At the r²SCAN+rVV10 level, GaMe3 adsorbed on Mo(110), with half a layer of O in threefold hollows (2×1) (coverage 0.89 per nm², intact) (remark: at best metastable, as a reacted form is lower in r2SCAN+rVV10) shows a shortest interfacial C-Mo bond, adsorbate C to substrate Mo of 2.43 Å, a shortest interfacial H-Mo bond, adsorbate H to substrate Mo of 2.07 Å, a shortest interfacial Ga-O bond, adsorbate Ga to substrate O of 2.04 Å, a maximum adsorption-induced Ga–C bond length change of 0.178 Å and a maximum adsorption-induced C–H bond length change of 0.040 Å.